DFT results

NH2 on the (101) surface of α-cristobalite SiO2 carrying 4.9 F atoms per nm² (0.61 intact molecules per nm²) was studied in ωB97M-V//r²SCAN+rVV10 (remark: not checked against measurements), where its energy of adsorption, negative when adsorption is favorable equals -0.29 eV.